Crystal & System & Functional & Remark & E$_{FS}$ − E(DB⁰) − E(H$_2$S, gas) [eV] \\
\hline
silicon dangling bond back-bonded to three nitrogen atoms near the interface of Si$_3$N$_4$ on polar GaN faces & 1.0 Å into the amorphous Si3N4 from interface 2, the N face, (000-1), of GaN against Si3N4, total charge 0, reaction: Si• + H2S → Si-SH + H & r2SCAN+rVV10 & one path at one site in one model; the bonds that change differ from those named; the end was held apart, and is no minimum; the path dips below its end; not checked against measurements & 0.94 \\